Simulation summary

crystal	symmetry	method	result	measured
Sc-Ni compound Sc₆Ni₅	#71	r2SCAN meta-GGA	density 5.08 g/cc; energy relative to competing phases 31 meV per atom; E_coh 4.71 eV/atom; density of states at the Fermi level 0.67 per eV per atom	-
Ti₄WC₅ (titanium tungsten carbide)	#166	r2SCAN meta-GGA	density 7.11 g/cc; energy relative to competing phases 48 meV per atom; E_coh 7.27 eV/atom; density of states at the Fermi level 0.20 per eV per atom	-
HfBi₂H (hafnium bismuth hydride)	#160	optB86b-vdW	density 11.28 g/cc; energy relative to competing phases -14 meV per atom; density of states at the Fermi level 0.33 per eV per atom	-
Y₂MgSi₂ (yttrium magnesium silicide)	#127	r2SCAN meta-GGA	density 3.94 g/cc; energy relative to competing phases -66 meV per atom; E_coh 4.64 eV/atom; density of states at the Fermi level 0.29 per eV per atom	-
SrIn₂P₂ (strontium indium phosphide)	#194	r2SCAN meta-GGA	density 4.77 g/cc; energy relative to competing phases -72 meV per atom; E_coh 3.46 eV/atom	-
Ca-Pd-In compound CaPdIn₄	#51	r2SCAN meta-GGA	density 7.08 g/cc; energy relative to competing phases 59 meV per atom; E_coh 3.11 eV/atom; density of states at the Fermi level 0.35 per eV per atom	-
ScC (scandium monocarbide)	#62	r2SCAN meta-GGA	density 3.81 g/cc; energy relative to competing phases 8 meV per atom; E_coh 6.41 eV/atom; density of states at the Fermi level 0.27 per eV per atom	ScC (hexagonal): density 3.577 g/cm³ (X-ray)
PdAu2	C2/m	r2SCAN meta-GGA	density 16.59 g/cc; energy relative to competing phases 6 meV per atom; density of states at the Fermi level 0.32 per eV per atom	-
Ti2Ta2C3	R-3m	r2SCAN meta-GGA	density 9.98 g/cc; energy relative to competing phases 6 meV per atom; E_coh 7.74 eV/atom; density of states at the Fermi level 0.19 per eV per atom	-
Cu₂ZnSiSe₂S₂	#5	r2SCAN meta-GGA	density 4.73 g/cc; energy relative to competing phases 10 meV per atom; E_coh 3.69 eV/atom	-
Sc₅Sb₄Te	#71	r2SCAN+rVV10	density 5.55 g/cc; energy relative to competing phases 5 meV per atom; E_coh 4.67 eV/atom; density of states at the Fermi level 0.25 per eV per atom	-
CaIrO3-type magnesium metasilicate	-	r2SCAN meta-GGA	density 4.10 g/cc; energy relative to competing phases 246 meV per atom; E_coh 5.80 eV/atom	MgSiO3 (high clinoenstatite (triclinic)): density 3.075 g/cm³ (298 K)
Gd₂W₂O₉ (gadolinium tungsten oxide)	#14	r2SCAN+U	density 8.50 g/cc; energy relative to competing phases -3 meV per atom	-
Nb-Zn-Al compound Nb₂Zn₃Al	#166	r2SCAN meta-GGA	density 7.57 g/cc; energy relative to competing phases -4 meV per atom; E_coh 3.80 eV/atom; density of states at the Fermi level 0.50 per eV per atom	-
Sr-Rh-Al compound Sr₂Rh₂Al	#15	r2SCAN meta-GGA	density 5.85 g/cc; energy relative to competing phases 51 meV per atom; E_coh 4.15 eV/atom; density of states at the Fermi level 0.39 per eV per atom	-
rock-salt titanium nitride	-	r2SCAN meta-GGA	density 5.42 g/cc; energy relative to competing phases -67 meV per atom; E_coh 6.68 eV/atom; density of states at the Fermi level 0.41 per eV per atom	density 5.43 g/cm³ (face-centred cubic), cohesive energy 6.6 eV per atom (NaCl type)
NASICON Ti₂(PO₄)₃	-	HSE06 hybrid DFT	density 2.72 g/cc; energy relative to competing phases 93 meV per atom	-
In₇GaAs₈ (indium gallium arsenide)	#216	r2SCAN+rVV10	density 5.58 g/cc; energy relative to competing phases 11 meV per atom; E_coh 3.24 eV/atom	-
MgCdSe₂ (magnesium cadmium selenide)	#33	r2SCAN meta-GGA	density 4.44 g/cc; energy relative to competing phases 2 meV per atom; E_coh 3.08 eV/atom	-
ZrGeTe4	Cmc21	optB86b-vdW	density 6.32 g/cc; energy relative to competing phases -7 meV per atom	-
SrCu₂GeSe₄	#40	r2SCAN meta-GGA	density 5.24 g/cc; energy relative to competing phases 12 meV per atom; E_coh 3.76 eV/atom	density 5.279 g/cm³ (orthorhombic, single crystal, from X-ray cell)
HgZnSe2	P-4m2	r2SCAN+rVV10	density 6.90 g/cc; energy relative to competing phases 27 meV per atom; E_coh 2.47 eV/atom	-
L21 Cu₂MnSn	-	r2SCAN meta-GGA	density 8.38 g/cc; energy relative to competing phases 71 meV per atom; E_coh 3.56 eV/atom; density of states at the Fermi level 0.25 per eV per atom	-
In₃AsP₂	#44	r2SCAN meta-GGA	density 5.00 g/cc; energy relative to competing phases 3 meV per atom; E_coh 3.18 eV/atom	-
K₂AgVSe₄ (potassium silver vanadium selenide)	#70	r2SCAN meta-GGA	density 3.94 g/cc; energy relative to competing phases -27 meV per atom; E_coh 3.43 eV/atom	-
Th₂Se₃ (thorium sesquiselenide)	#62	r2SCAN+rVV10	density 8.91 g/cc; energy relative to competing phases -7 meV per atom; E_coh 6.14 eV/atom; density of states at the Fermi level 0.46 per eV per atom	-
Y₃C₂ (yttrium carbide)	#164	optB86b-vdW	density 4.71 g/cc; energy relative to competing phases 10 meV per atom; density of states at the Fermi level 0.45 per eV per atom	-
Rb₅CuO₂S	#123	r2SCAN+rVV10	density 3.44 g/cc; energy relative to competing phases 11 meV per atom; E_coh 3.08 eV/atom	-
ZnMn₂S₄ (zinc manganese sulfide)	#227	r2SCAN meta-GGA	density 3.89 g/cc; energy relative to competing phases 38 meV per atom; E_coh 3.71 eV/atom; density of states at the Fermi level 0.43 per eV per atom	-
La₄Zn₂O (lanthanum zinc oxide)	#139	r2SCAN+rVV10	density 6.27 g/cc; energy relative to competing phases 43 meV per atom; E_coh 4.35 eV/atom; density of states at the Fermi level 0.42 per eV per atom	-
Ca-Zn-Al compound CaZnAl₃	#107	r2SCAN meta-GGA	density 3.15 g/cc; energy relative to competing phases -23 meV per atom; E_coh 3.19 eV/atom; density of states at the Fermi level 0.21 per eV per atom	-
Zn₃BeTe₄ (zinc beryllium telluride)	#215	r2SCAN meta-GGA	density 5.49 g/cc; energy relative to competing phases 12 meV per atom; E_coh 2.69 eV/atom	-